Calculated properties

compound & case & functional & remark & mean phonon-defect scattering rate τ⁻¹ at a frequency of 2 THz [ns⁻¹] & mean phonon-defect scattering rate τ⁻¹ at a frequency of 3 THz [ns⁻¹] & mean phonon-defect scattering rate τ⁻¹ at a frequency of 4 THz [ns⁻¹] & mean phonon-defect scattering rate τ⁻¹ at a frequency of 6 THz [ns⁻¹] & mean phonon-defect scattering rate τ⁻¹ at a frequency of 8 THz [ns⁻¹] & mean phonon-defect scattering rate τ⁻¹ at a frequency of 12 THz [ns⁻¹] \\
\hline
4H-silicon carbide & interstitial Cr, 4H polytype, charge +1, 1 unpaired electron(s), no free-carrier scattering, 1×10²⁰ defects/cm³ & HSE06 (partly with r2SCAN force constants) + T-matrix and Boltzmann transport & the same calculation in r2SCAN missed its lab check on dopants that give free carriers; the defect's scattering is probably a little low; leaves out scattering by the defect's spin or reorientation & 0.29 & 1.6 & 5.5 & 34 & 120 & 120 \\